free-standing (100) slab of antipolar orthorhombic (Pbca) Hf0.5Zr0.5O2 with 6 cation layers, indexed using lattice parameters 10.0, 5.2 and 5.1 Å, alternating planes of hafnium and zirconium, uptake of 4 H2O per 27 Å² cell on each face by r2SCAN+rVV10 (remark: this method missed its lab check) -> surface energy σ (mean of both faces, relative to the crystal and free H2O at 0 K) -1.00 J m-2, [E(slab + n H2O) − E(bare slab) − n E(H2O)]/n -1.338 eV
free-standing ZrO2 slab (parent phase: polar orthorhombic Pca21, orientation: (111), cation layers: 6), polar axis ∥ c, 1×2 cell (92 Å²), OH⁻ adsorption on the (+) face and H⁺ adsorption on the (−) face, 2 each per cell by LDA on r2SCAN+rVV10 geometries (remark: not checked against measurements) -> surface energy σ (mean of both faces, relative to the crystal and free H2O at 0 K) 1.09 J m-2, total energy referenced to the bulk monoclinic (P21/c) crystal and isolated H2O molecules at T = 0 K 300.5 meV per cation, E(parent bulk) − E(monoclinic P21/c bulk) 40.1 meV per cation, ΔE per surface charge pair added by H2O uptake, vs. the bare slab (negative if favorable) -2.689 eV
unsupported (101) nanosheet comprising 5 cationic layers of t-HfO2 (P42/nmc), orientation given for a 3.6 × 3.6 × 5.2 Å bulk cell, top and bottom each with 2 × (O exchanged for 2 F) per 45 Å² by r2SCAN+rVV10 (remark: not checked against measurements; it may have no barrier to the lower form; only metastable) -> surface energy σ (mean of both faces, relative to the crystal and free HF and H2O at 0 K) -0.09 J m-2, formation energy relative to bulk monoclinic P21/c and gas-phase HF and H2O at 0 K 104.1 meV per cation, E_sub per substitution of 2 F for one O on the pristine slab, using HF and producing H2O (negative when energetically favoured) -2.290 eV, E_rel with respect to the lowest minimum located for this film 20 meV per cation, absolute vacuum-level difference between the two surfaces 0.02 eV, ionization energy shift with respect to the bare film (referenced to the bulk band edge, average of both faces) 1.53 eV